Formula & Symmetry & Case & Functional & Magnetization M [μ_B/atom] & observed \\
\hline
AgMnBO3 & C2/c & - & PBE+U & 0.00 & - \\
Fe3P & I-4 & - & revPBE & 1.50 & saturation moment per atom 1.35 μB \\
MgFeO2 & R-3m & -1.6% biaxial strain in the (0001) plane & GGA-PBE & 1.00 & - \\
Co7Zn6Ge2 & Fd-3m & - & GGA-PBE & 0.03 & - \\
MnCoSb2As2 & Pm & at 8 GPa & GGA-PBE & 0.13 & - \\
Li2Cr3TeO8 & R-3m & +0.75% biaxial strain in the (10-10) plane & mBJ & 0.57 & - \\
CrTiNbN$_{3}$ & No. 156 & - & MS2 & 0.40 & - \\
CrVO4-type iron phosphate & - & - & revTPSS & 0.83 & - \\